DFT results

[DFT (r2SCAN)] Cu₂GeSTe₂ (space group Cm): volume per atom = 24 Å3/atom
[r²SCAN+rVV10] AgHf₂Zn₂(101) surface (space group P4/mbm), 10.2 Å film: electron work function = 3.9 eV
[DFT-PBEsol] Ni₃Ru₅ (space group P3m1): N(E) within ~0.4 eV of EF = 1.220 states/eV per atom
[r²SCAN+D4] ordered InAs₀.₆Sb₀.₄ (space group C2/m), neutral interstitial H atom, 30-atom cell, from the pure elements: formation energy E_f = 0.3 eV
[DFT (r2SCAN)] AsPt₅Zr (space group P4/mmm), Ga incorporated on the As sublattice, 1 in 4: substitution energy = -1.4 eV
[hybrid DFT (HSE06)] chalcopyrite AgInS₂, Nb incorporated on the Ag sublattice, 1 in 8 (remark: doubtful: the moment doesn't fit the electron count, so bands are partly filled on this k-mesh): computed widest DOS gap near the Fermi level EF = 0.722 eV, computed E_LUMO − E_HOMO = 0.000 eV, net spin magnetization integrated over the cell = 1.5 Bohr magnetons, max. atomic spin moment ms = 1.130 Bohr magnetons; vs experiment: undoped AgInS2 (chalcopyrite, I-42d): band gap = 1.9 eV
[DFT-PBEsol] Bi₂NTi₆, (0001)-oriented film, about 14 Å thick (on the ordered crystal's own axes), with Sc for the outermost Bi: electron work function = 4.2 eV
[hybrid DFT (HSE06)] Al₄AsPSb₂(010) surface (space group Cm), 8.3 Å film: computed smallest direct gap = 1.832 eV
[rMS-RPBEl] Al₂Ga₂Mg (space group I4/mmm): N(E) within ~0.2 eV of EF = 0.295 states/eV per atom
[hybrid DFT (HSE06)] NaSe(11-20) surface (space group P6₃/mmc), 7.0 Å film: ⟨dNN⟩ = 2.647 angstrom, slab thickness d between the centres of the outermost atoms = 4.692 angstrom, min. internuclear distance = 2.422 angstrom
[mBEEF] V12As3P (space group Fm-3): N(E) within ~0.4 eV of EF = 0.703 states/eV per atom
[MS-B86bl] MgNOSc (space group P4/mmm), Y incorporated on the Sc sublattice, 1 in 8: substitution energy = 0.9 eV
[DFT (LDA)] In₃Te₄ (space group R-3m), Sb incorporated on the In sublattice (site 1 of 2), 1 in 12: N(E) within ~0.4 eV of EF = 0.292 states/eV per atom
[SCAN+rVV10] In₃N₈Sc₃Y₂ (space group P-4m2), neutral Y antisite on the In site (site 1 of 3), 32-atom cell, from the pure elements (remark: doubtful: it includes the strain energy of another functional's geometry): formation energy E_f = -4.4 eV
[DFT (LDA)] LaAlS3 (space group R-3c): ΔHf = -1.7 eV/atom
[DFT (r2SCAN)] Bi₃Ga₃Y₁₀ (space group P-62m), neutral interstitial Ar atom, 32-atom cell: N(E) within ~0.4 eV of EF = 0.650 states/eV per atom
[DFT (LDA)] MoTa₇(100) surface (space group I4/mmm), 11.5 Å film: N(E) within ~0.2 eV of EF = 1.218 states/eV per atom
[MACE-MPA-0 (machine-learned potential)] Au₃BrCl₂Te₆ (space group P1) (remark: doubtful: it includes the strain energy of another functional's geometry): E_mix (ref. AuTe₂Cl and AuTe₂Br, both Cm) = 0.491 meV per atom
[HSE06+D3(BJ)] ZrTi3S4Se4 (space group Cm): computed bandgap = 0.4 eV
[PBEsol+DMFT] Rh₃Sn (space group Fmmm): largest long-lived d-shell local moment in the paramagnetic state = 0.225 Bohr magnetons, largest unscreened (instantaneous) d-shell local moment = 1.259 Bohr magnetons, mass enhancement m*/m = 1.255
[DFT (r2SCAN)] CoTa(10-10) surface (space group P6₃/mmc), 4.3 Å film: electron work function = 4.3 eV
[DFT-PBEsol] B₂CaCo₂N (space group I4/mmm): N(E) within ~0.4 eV of EF = 0.701 states/eV per atom, spin polarization around the Fermi energy = -15.82 %, max. atomic spin moment ms = 0.174 Bohr magnetons
[DFT-PBEsol] Ga₃La(001) surface (space group C2/m), 20.8 Å film: surface energy σ = 1.1 J m-2
[hybrid DFT (HSE06)] MoP (space group P-6m2), F incorporated on the P sublattice, 12.5% F: N(E) within ~0.4 eV of EF = 0.286 states/eV per atom